RPBE//rev-vdW-DF2 run on elementary step SiBrCl2* → SiCl2* + Br* over the silicon-terminated (021) facet of C49-phase TiSi2 (axis convention a < c < b) (remark: not checked against measurements) finished: energy of reaction with all species adsorbed separately = -0.59 eV
r²SCAN+rVV10 run on clean IrO2(110), etch step *Ir + *OH + HCl(g) → *Ir-Cl + H2O(g) (HCl turning OH into H2O; once the site has reacted with 1 HCl), 1.20 nm² cell (remark: not checked against measurements) finished: energy of reaction between the separated reactants and the separated products = 0.87 eV, energy of reaction at the most favorable site found, from isolated reactants to desorbed products = -0.23 eV, reaction energy to the adsorbed products, referenced to the separated reactants, excluding desorption = -1.85 eV
rev-vdW-DF2 run on surface step SiH3OH(ads) → SiH3(ads) + OH(ads) on CsCl-structured RuSi(110) with mixed Ru/Si termination (remark: not checked against measurements) finished: energy of reaction with all species adsorbed separately = 0.66 eV
HSE06-D3(BJ)//r²SCAN+rVV10 run on clean In0.5Ga0.5P(110), reaction Ga(CH3)3(g) → Ga(CH3)2* + CH3* (dissociative adsorption; Ga(CH3)2 goes to the P atom and CH3 to the Ga atom) at two bonded surface atoms (bare Ga and bare P), 1.36 nm² cell (remark: not checked against measurements; one random arrangement of the alloy) finished: reaction energy ΔE, separated reactants → product = -1.65 eV
r²SCAN+rVV10 run on bare Co(0001), reaction [C2H5O]* + Hf(NMe2)4 → NMe2* + [C2H5O]Hf(NMe2)3 (Hf(NMe2)4 = tetrakis(dimethylamido)hafnium) at a full inhibitor layer of ethanol (bound by EtOH → C2H5O* + ½ H2; 5.4 per nm²), 1.47 nm² cell (remark: not checked against measurements) finished: E(adsorbed products) − E(separated reactants) = -0.41 eV
RPBE//rev-vdW-DF2 run on elementary step CH2CHCCH2* + * → CH2CCHCH* + H* on Ru(10-15) (remark: not checked against measurements) finished: energy of reaction with all species adsorbed separately = -0.17 eV
HSE06-D3(BJ)//r²SCAN+rVV10 with a ωB97M-V cluster correction run on Si0.5Ge0.5(100)-2×1 with one H saturating the dangling bond of each dimer atom, etch step (*Si)Si(OH)3 + H2O(g) + H2O(g) → *SiH + H2O(g) + Si(OH)4(g) (H2O breaking the last Si-Si back bond, with a second H2O as the proton's relay; once the site has reacted with 2 H2O), at the Si that starts bonded to O at 1.63, O at 1.64, O at 1.65 and Si at 2.36 Å, whose 2.36 Å bond breaks, 1.22 nm² cell (remark: not checked against measurements; may include the relief of strain in an etched pit; one random arrangement of the alloy) finished: net energy change from isolated reactants to isolated products = -1.14 eV, E(adsorbed products) − E(separated reactants) = -1.94 eV, energy required to desorb both gaseous products = 0.79 eV
rev-vdW-DF2 run on elementary step BHI* + * → BI* + H* on Mo(110) (remark: not checked against measurements) finished: energy of reaction with all species adsorbed separately = -0.08 eV
r²SCAN+rVV10 run on 2×1-reconstructed Si(100) with both atoms of each dimer terminated by one H apiece, reaction Si-H* + MoOF4 → Si-(MoOF4·H)*, 1.18 nm² cell (remark: not checked against measurements) finished: E(adsorbed products) − E(separated reactants) = 0.03 eV
r²SCAN+rVV10//rev-vdW-DF2 run on CH3CCH* → CH2CCH* + H* on the N-terminated ε-TaN(10-11) surface (remark: not checked against measurements) finished: energy of reaction with all species adsorbed separately = -0.88 eV
RPBE//r²SCAN+rVV10 run on α-cristobalite SiO2(101) with 4.9 single Si-OH groups per nm², reaction O-H* + CoCp2 → O-Co(C5H5)* + CpH (first ligand exchange), 1.63 nm² cell (remark: not checked against measurements; its electronic state is in doubt) finished: E(separated products) − E(separated reactants) = 1.34 eV, energy of reaction from isolated reactants to isolated products, at the best site identified = 1.13 eV, desorption energy of the gaseous product = 0.52 eV
rev-vdW-DF2 on r²SCAN+rVV10 geometries run on hydrogenated amorphous silicon, with 10% H (modelled as H12Si108), reaction Si-H + H2 → Si-H + H2 of one molecule with one Si-H bond, at one 1.49 Å bond picked as typical, with the attacked Si bonded to 1 H and 3 Si, and the leaving H to 1 Si (remark: the same calculation in r2SCAN+rVV10 missed its lab check on reaction energies; a learned potential made the glass; some cells of the glass have a lower form; an exchange, so it measures only a rearrangement of the glass) finished: energy of reaction (referenced to the free gas and pristine glass, with the byproduct desorbed to the gas phase, negative when favorable) = 0.00 eV
rev-vdW-DF2//r²SCAN+rVV10 run on W(110) (clean surface), reaction MoCp2H2 → C10H11Mo* + H* (by C-H scission; MoCp2H2 = bis(cyclopentadienyl)dihydridomolybdenum) at a full inhibitor layer of acetic acid (bound by AcOH → C2H3O2* + ½ H2; 7.4 per nm²), less one molecule per cell,, 1.48 nm² cell (remark: not checked against measurements; a product has no bond to the surface, and might desorb) finished: E(adsorbed products) − E(separated reactants) = 1.34 eV
RPBE//rev-vdW-DF2 run on the reaction Hf(NH3)* → Hf(NH2)* + H* on Hf/N-terminated HfN(100) (remark: this method puts whole depositions too far uphill; the program warned about an electronic state) finished: energy of reaction with all species adsorbed separately = -1.24 eV
r²SCAN+rVV10 run on clean TiN(100), reaction W(CO)6 → W(CO)5* + CO*, 1.16 nm² cell (remark: not checked against measurements) finished: E(adsorbed products) − E(separated reactants) = -1.76 eV
rev-vdW-DF2 run on SiO* → O* + Si* on Al-terminated RuAl(100) (remark: not checked against measurements) finished: energy of reaction with all species adsorbed separately = 0.13 eV
optB88-vdW//r²SCAN+rVV10 run on amorphous Ta2O5 with 4.7×10¹⁴ OH/cm², reaction [C2H5O]* + MoO2Cl2 → Cl* + [C2H5O]MoO2Cl at a full inhibitor layer of ethanol (bound by EtOH + OH* → C2H5O* + H2O; 4.7 per nm²), 1.27 nm² cell (remark: not checked against measurements; one patch of a glass that a learned potential made; the slab has a lower form) finished: E(separated products) − E(separated reactants) = 0.16 eV
r²SCAN+rVV10 run on InGaZnO4 glass, reaction Ga-O + H2 → Ga-H + H-O of one molecule with one Ga-O bond, at one 1.86 Å bond picked as typical, with the attacked Ga bonded to 4 O, and the leaving O to 2 Ga, 1 Zn and 1 In at angles of 83°, 98° and 116° to the bond (remark: this method missed its lab check on reaction energies; a learned potential made the glass; other bonds change too; the search is unsure in glasses with a metal; reducing the cations instead may be far more favourable; the attacked bond doesn't fully break) finished: ΔE_rxn (vs. free molecule + empty glass, negative = favourable) = 0.60 eV
RPBE//r²SCAN+rVV10 run on clean (111) surface of Rh, reaction SiH3(NiPr2) → SiH3* + NiPr2* (dissociative adsorption), 0.99 nm² cell (remark: not checked against measurements; crowded by its periodic images; its electronic state is in doubt; other bonds change too; r2SCAN+rVV10's magnetism here may be an artefact) finished: reaction energy ΔE, separated reactants → product = -0.89 eV
optB88-vdW//rev-vdW-DF2 run on reaction C6H6* → cyclo[CCHCHCHCHCH]* + H* on Si-terminated TiSi(210) (axes b < c < a) (remark: not checked against measurements) finished: energy of reaction with all species adsorbed separately = 0.23 eV
optB88-vdW//r²SCAN+rVV10 run on Cu(111) (clean surface), reaction [CH3O3S]* + Ru(tmm)(CO)3 → [CH3O3S]Ru(tmm)(CO)2* + CO (Ru(tmm)(CO)3 = tricarbonyl(trimethylenemethane)ruthenium) at a full inhibitor layer of methanesulfonic acid (bound by MeSO3H → CH3SO3* + ½ H2; 5.4 per nm²), 1.48 nm² cell (remark: not checked against measurements; the reference layer relaxed to a lower form) finished: E(adsorbed products) − E(separated reactants) = 0.72 eV, E(separated products) − E(separated reactants) = 0.96 eV
rev-vdW-DF2 run on step in which adsorbed CH2CH(CH2)O and adsorbed O react to give adsorbed CH2CH(CH)O and adsorbed OH on Ir(111) (remark: not checked against measurements) finished: energy of reaction with all species adsorbed separately = 0.75 eV
r²SCAN on r²SCAN+rVV10 geometries run on amorphous SiOCN with 11% H (modelled as Si40O40N18C10H14), reaction Si-O + NH3 → Si-NH2 + H-O of one molecule with one Si-O bond, at one 1.63 Å bond picked as typical, with the attacked Si bonded to 1 O, 2 N and 1 C, and the leaving O to 2 Si at an angle of 114° to the bond (remark: the same calculation in r2SCAN+rVV10 missed its lab check on reaction energies; the glass is a bond-switching model) finished: ΔE_rxn (vs. free molecule + empty glass, negative = favourable) = 1.97 eV
r²SCAN+rVV10 run on clean β-Ga2O3(010), ligand transfer O* + Hhfac → O-H* + hfac*, which hands hfac to a top Ga atom (originally bonded to 3 O), 1.37 nm² cell (remark: not checked against measurements; the surface is metastable, as it has a lower form) finished: ΔE_rxn (separated reactants → product) = -3.05 eV, reaction energy (from the separated reactants to the product, in the surface's lowest form found) = -3.30 eV